DFT results

r²SCAN predicts that K6O28Ta5V5 (space group Cm) has a formation energy per atom of -2.8 eV atom⁻¹.

r²SCAN predicts that Pd2Sc (space group I4/mmm) has a ρ_calc of 8.55 g cm⁻³, a formation energy with respect to competing phases of 107 meV/atom, a cohesive energy per atom of 4.88 eV atom⁻¹ and an electronic density of states at the Fermi level N(E_F) of 0.59 per eV per atom.

r²SCAN gives Cs3ZnF5 (space group I4/mcm) an elastic shear modulus of 12 GPa and an elastic modulus (E) of 31 GPa.

r2SCAN+rVV10, averaged at 300 K predicts that AsGeInO6 (space group P4_2nm) has a ⟨m_h*⟩ of 1.75 mₑ.

r2SCAN+U+rVV10 predicts that a neutral Mo vacancy in YMoSbO6 (space group P-421m) has a change in total cell magnetization due to one vacancy of 0.00 μB.

r²SCAN predicts that Al8F48InNa6Rb17 (space group R3m) has a formation energy per atom of -3.4 eV atom⁻¹.

HSE predicts that InLiMg2Te4 (space group I-42m) has a calculated smallest direct band-gap energy E_g,dir of 2.67 eV and a calculated E_g^SOC of 2.39 eV.

r²SCAN gives Ba2GaScSe5 (space group Cmc2_1) a formation energy per atom of -1.9 eV atom⁻¹.

r2SCANh predicts that Ag14Ga7In6IrO28 (space group P-3) has a calculated energy band gap of 1.0 eV.

a learned potential, on slabs that it relaxed and DFT didn't gives M-Nb2O5 (space group I4/mmm) a Wulff-averaged surface energy from slabs optimized by a machine learning interatomic potential without DFT relaxation of 0.81 J/m^2, an area fraction of the dominant facet family in the Wulff shape (MLIP-relaxed slabs, no DFT relaxation) of 74 %, an equilibrium morphology flatness from MLFF-optimised slabs without DFT re-optimisation of 1, an elongation of the Wulff construction from slabs optimized with a machine learning interatomic potential but not with DFT of 1.63 and a sphericity Ψ of the Wulff construction from slabs optimized with a machine-learned interatomic potential and not with DFT of 0.82.

r2SCAN+rVV10 predicts that Mo16O87SeV16 (space group Cm) has a formation energy per atom of -2.2 eV atom⁻¹.

r²SCAN gives CsSc4Se6 (space group P2/m) a net magnetic moment μ of 0.0 μ_B/atom.

r2SCAN+rVV10 predicts that BaIn3Mo11NbS12 (space group Pm) has an average volume per atom of 20 Å^3/atom.

r²SCAN gives a (100) slab of Cu2Ga2Li4Rb4S3Se5 (space group C2) a γ_surf of 0.5 J/m^2.

r²SCAN predicts that AlF6Rh (space group R-3) has an average volume per atom of 11 Å^3/atom.

HSE gives Li2Ag8Be5Ge4SiS20 (space group I-4) a calculated energy band gap of 3.1 eV.

a learned potential, on slabs that it relaxed and DFT didn't gives Zn4Fe2O7 (space group C2/m) a Wulff-averaged surface energy from slabs optimized by a machine learning interatomic potential without DFT relaxation of 0.46 J/m^2, an area fraction of the dominant facet family in the Wulff shape (MLIP-relaxed slabs, no DFT relaxation) of 28 %, an equilibrium morphology flatness from MLFF-optimised slabs without DFT re-optimisation of 1.29, an elongation of the Wulff construction from slabs optimized with a machine learning interatomic potential but not with DFT of 2.37 and a sphericity Ψ of the Wulff construction from slabs optimized with a machine-learned interatomic potential and not with DFT of 0.80.

HSE predicts that SrSi3O7 (space group P21) has an average volume per atom of 15 Å^3/atom.

HSE gives O12Sb4Si3 (space group I-43d) a calculated smallest direct band-gap energy E_g,dir of 5.39 eV and a calculated E_g^SOC of 5.31 eV.

r2SCAN+rVV10 gives EuGe15SiTe31 (space group P1) (remark: the magnetic order is undecided) a net magnetic moment μ of 0.1 μ_B/atom.

a fit to the RPA's screening (on r2SCAN's bands) predicts that layered lithium niobite has a range-separation parameter of the model dielectric function of 1.43 Å⁻¹.

optB86b-vdW gives P2S32Se31Si31 (space group P1) a calculated energy band gap of 0.7 eV.

r²SCAN predicts that a (101) slab of As2HfO8Sr (space group C2/m) has an ionization potential of 7.4 eV.

r2SCAN+rVV10 gives PbSnP4N8 (space group Pc) a bulk modulus B_0 of 107 GPa.